* monoclinic WMo<sub>5</sub> (space group C2/m): HSE12s theoretical band gap 0.00 eV